BaLaThCu2AuBi4 (Cc); r2SCAN; density: 10.18 g/cm³; energy above competing phases: 52 meV/atom; cohesive energy: 3.92 eV/atom
ZrSn2O6 (Cmmm); r²SCAN, quasi-harmonic to first order; mean linear thermal expansion at 300 K by r2SCAN: 3.1 10⁻⁶/K; mean linear thermal expansion from 300 to 1000 K by r2SCAN: 4.4 10⁻⁶/K; mean Grüneisen parameter at 300 K by r2SCAN: 0.74; thermal pressure coefficient at 300 K by r2SCAN: 1.87 MPa/K
monoclinic Zn3TeSe2 (#9); phonons at Γ and the response to a field (r²SCAN+rVV10); static permittivity, as AMSET was given it: 9.8; polar phonon's effective energy: 29 meV
CaSiN2 (Pna21); r2SCAN; density: 3.23 g/cm³; energy above competing phases: 21 meV/atom; cohesive energy: 5.51 eV/atom
orthorhombic Ti2NiO5 (#63); r²SCAN+U; formation energy: -2.75 eV per atom
tetragonal W4CaC4 (#87); PBEsol; formation energy: -0.10 eV per atom
trigonal Mg2CuSe6 (#147); r²SCAN+rVV10; shear modulus: 26 GPa; Young's modulus: 69 GPa
cubic La2Pb2O7 (#227); r2SCAN; formation energy: -2.33 eV per atom
orthorhombic ordered ScGa0.5Al0.5 (#38), (001)-oriented surface; r2SCAN; surface energy: 1.15 J/m²
CuNi3O7 (P-1); r2SCAN; bulk modulus: 131 GPa
hexagonal BaRbSb (#189), temperature: 300; Boltzmann equation in PET-MAD, on a structure that the potential relaxed and DFT didn't; mean lattice thermal conductivity at 300 K by the Boltzmann equation in a learned potential: 0.80 W/(m K); lattice thermal conductivity in its best direction at 300 K by the Boltzmann equation in a learned potential: 0.81 W/(m K); lattice thermal conductivity in its worst direction at 300 K by the Boltzmann equation in a learned potential: 0.80 W/(m K); ratio of the best direction's lattice thermal conductivity to the worst's at 300 K by the Boltzmann equation in a learned potential: 1.01; mean lattice thermal conductivity with one isotope of each element at 300 K by the Boltzmann equation in a learned potential: 0.81 W/(m K); mean width of the phonons, as a share of their frequency, at 300 K by the Boltzmann equation in a learned potential: 2.60 %
tetragonal Hg2SiP2S (#119), (110)-oriented surface; r2SCAN; surface energy: 0.25 J/m²
Ti3Mn4FeCo4Ge4 (R3m); r2SCAN; magnetic moment: 0.25 μB per atom
trigonal PtPdMgBaO6 (#162); r2SCAN; magnetic moment: 0.00 μB per atom
trigonal Zr14Al3Ca2N19 (#156); r²SCAN, for the best-conducting or the mean polarisation; energy of the lowest plasmon for the best-conducting or the mean polarisation: 2.62 eV
tetragonal Al2BeSiN4 (#82), temperature: 300, grain: 20; r2SCAN; lattice thermal conductivity along c at 300 K by the Boltzmann equation in r2SCAN: 123.28 W/(m K)
Mg2SnSe4 (Pnma), temperature: 300; r²SCAN+rVV10; lattice thermal conductivity along c at 300 K by the Boltzmann equation in r2SCAN: 2.84 W/(m K)
CuZnAlWN4 (I-4), temperature: 300, mass of: Cu, mass: 20.0; Boltzmann equation in r²SCAN, with Cu's mass set to 20; share of the lattice thermal conductivity that is tunnelling between modes at 300 K by the Boltzmann equation in r2SCAN, with one element's mass changed: 0.72 %; share of the heat-carrying phonons' scattering that is by four-phonon collisions at 300 K by the Boltzmann equation in r2SCAN, with one element's mass changed: 9.6 %; free path beyond which half of the heat is carried at 300 K by the Boltzmann equation in r2SCAN, with one element's mass changed: 175.6 nm; lattice thermal conductivity along a at 300 K by the Boltzmann equation in r2SCAN, with one element's mass changed: 18.32 W/(m K); lattice thermal conductivity along b at 300 K by the Boltzmann equation in r2SCAN, with one element's mass changed: 18.32 W/(m K); lattice thermal conductivity along c at 300 K by the Boltzmann equation in r2SCAN, with one element's mass changed: 27.26 W/(m K)
tetragonal Zn5CuPd3 (#107); r2SCAN; density: 9.60 g/cm³; energy above competing phases: 30 meV/atom; cohesive energy: 3.03 eV/atom; states at Fermi level: 0.29 per eV per atom
cubic ordered Hf0.125Zr0.875N (#225); anisotropic Eliashberg theory in r²SCAN; superconducting temperature by anisotropic Eliashberg theory in r2SCAN: 14.1 K
cubic Sn2Al3LaO8 (#224); r2SCAN; formation energy: -2.78 eV per atom
cubic WTa (#227); r2SCAN; bulk modulus: 259 GPa
tetragonal Ga2BiO4 (#141), (116)-oriented surface; r2SCAN; surface energy: 0.78 J/m²
tetragonal WPdAg2S4 (#111); HSE06; theoretical least direct gap: 1.75 eV; density: 4.99 g/cm³; energy above competing phases: 146 meV/atom
CaSn2(OH)6 (R-3); r2SCAN; theoretical least direct gap: 3.78 eV
tetragonal Th4NdAs5 (#87); r²SCAN+rVV10 (remark: 4f moments left out); magnetic moment: 0.00 μB per atom
cubic Fe4TlLiO8 (#216), temperature: 300, grain: 50; Boltzmann equation in r²SCAN+U; mean width of the phonons, as a share of their frequency, at 300 K by the Boltzmann equation in r2SCAN+U: 1.85 %; share of the lattice thermal conductivity that is tunnelling between modes at 300 K by the Boltzmann equation in r2SCAN+U: 6.66 %
rhombohedral TlTi2C (#166); r2SCAN; bulk modulus: 134 GPa
orthorhombic MnLiNa2F5 (#46); HSE06, on the structure from r²SCAN+U; electronic permittivity: 1.94
cubic hafnium dodecaboride (#225); r2SCAN; bulk modulus: 242 GPa
half-Heusler PbPtZr; r2SCAN; magnetic moment: 0.00 μB per atom
3R-MoS2 (R3m); HSE06; theoretical least direct gap: 2.14 eV